At the PBEsol ΔSCF on r2SCAN+rVV10 geometries level, a C atom (in C4H10O3P; bonded to 3 H and C) of reacted BuPO3H2 (split into C4H10O3P (on Hf) and H (on O)) on hydroxylated (-111) surface of monoclinic HfO2 with 2.3 terminal and 2.3 bridging OH groups per nm² (0.76 nm⁻² coverage) (remark: not checked against measurements; other products may be lower) shows a core-level C 1s binding-energy shift (relative to C bonded to 3 H and C in gaseous BuPO3H2) of -0.31 eV.

According to HSE06, interstitial N in 4H-SiC in P63mc (in its lowest form at each charge) (remark: not checked against measurements) has a variation in defect formation energy with Fermi level at the top of the valence band, charge state -1, isotropic volume change of -1.5% of 231 meV, a variation in defect formation energy with Fermi level at the top of the valence band, charge state -1, isotropic volume change of +1.5% of -227 meV, a strain-induced shift in formation energy under -2% in-plane biaxial strain on (001), q = -1, E_F = E_VBM of 691 meV, a strain-induced shift in formation energy under +2% in-plane biaxial strain on (001), q = -1, E_F = E_VBM of -882 meV, a strain-induced shift in formation energy for the lowest-energy defect orientation, uniaxial stress along [100], -1% strain, q = -1, E_F = E_VBM of -66 meV and a strain-induced shift in formation energy for the lowest-energy defect orientation, uniaxial stress along [100], +1% strain, q = -1, E_F = E_VBM of -272 meV.

According to LDA on r2SCAN+rVV10 geometries, a free-standing (100) film of 4 cation layers cut from monoclinic (P21/c) Hf0.5Zr0.5O2 (Hf and Zr in alternate planes, bare) (remark: not checked against measurements) has a γ_surf (mean of both faces) of 1.91 J/m², an energy with respect to the bulk monoclinic (P21/c) phase of 818.0 meV per cation and an absolute vacuum-level difference between the two surfaces of 0.00 eV.

According to r2SCAN+rVV10, In-doped wurtzite GaN with In on 41.7% of cation sites (fully relaxed Ga28In20N48 supercell, one special quasi-random structure) (remark: not checked against measurements) has a unit-cell parameter a of 3.325 Å and a lattice constant c of 5.395 Å.

According to RPBE on rescaled r2SCAN geometries, the O interstitial in copper in Fm-3m (O absorbed from O2 gas into its preferred site, coordinated to 6 Cu) (remark: the same calculation in r2SCAN missed its lab check on heats of solution) has a dissolution energy neglecting zero-point vibrations of 0.46 eV and a zero-point-corrected dissolution energy (zero-point term from r²SCAN) of 0.49 eV.

According to DD-r2SCAN, the Fe interstitial in wurtzite gallium nitride in P63mc (most stable configuration of each charge state) (remark: not checked against measurements) has a relaxation volume in charge state +1 with the Fermi level at the valence band maximum of 11.3 Å^3, a charge-state +1 relaxation volume, Fermi level pinned to the conduction band edge of 17.4 Å^3, a formation energy shift per percent of tensile biaxial (001) strain, q = +1, at E_F = E_V of -286 meV/% and a formation energy change per unit tensile strain under [100] uniaxial stress, q = +1, E_F at the valence band maximum of -96 meV/%.

According to r2SCAN+rVV10, the reaction Al(hfac)2* + F* → Al vacancy + AlF(hfac)2(g) at a top Al atom (originally bonded to 5 F) on glassy AlF3 (1.39 nm² slab cell) (remark: not checked against measurements; crowded by its periodic images; one site of one small amorphous model) has an etch product desorption energy of 3.97 eV.

At the r2SCAN on HSE06 geometries level, Ni at the In position in bixbyite indium oxide (charge 0, spin 1/2, on the In site with 6 O at a mean 2.18 Å, about Ci symmetry, nucleus: Ni with 6 O at 1.96 to 2.18 Å, part of the defect and with the most spin) (remark: transition-metal guests' couplings missed their lab check; much of the isotropic part may be the PAW potential's error; the orbital term is left out, and may be large) shows an A_iso(⁶¹Ni) of 35.0 MHz.

According to rev-vdW-DF2, dicobalt hexacarbonyl tert-butylacetylene adsorbed on TiN(111), with a full layer of O in the places of the next N, and H on one O in three (coverage 0.62 × 10¹⁴ cm⁻², molecular state) (remark: not checked against measurements; an idealized termination) has an E_slab+ads − E_slab − E_ads,free of -0.98 eV.

According to HISS, Sc at the Si position in low quartz (silica) (spin-polarized, total moment 1 μB at charge state 0 and 0 μB at charge state -1) has a configuration-coordinate difference ΔQ between the q = 0 and q = -1 equilibrium geometries of 2.76 amu^½ Å and a maximum atomic displacement between charge states 0 and -1 of 0.24 Å.

According to r2SCAN+rVV10, Mo(C6H6)2 adsorbed on a full inhibitor layer of acetic acid (bound by AcOH → C2H3O* + O* + ½ H2; 3.9 per nm²) on bare Mo(110) (1.54 nm² cell) has a minimum interatomic distance between H of the adsorbed molecule and O of the inhibitor layer of 2.25 Å, a height of the precursor's Mo relative to the undisturbed layer's topmost non-H atom of 2.2 Å and a Bader charge of the adsorbate of 0.38 e.

According to r2SCAN+rVV10, polar orthorhombic (Pca2_1) Hf0.5Zr0.5O2, La on 12.5% of cation sites, Ti on 6.25% of cation sites, compensating O vacancies on 3.12% of O sites (fully relaxed, one Hf13Zr13La4Ti2O62 SQS, lowest unconstrained polarization switching pathway found for 32 f.u.) (remark: not checked against measurements) has a ferroelectric switching barrier of 36.2 meV per formula unit.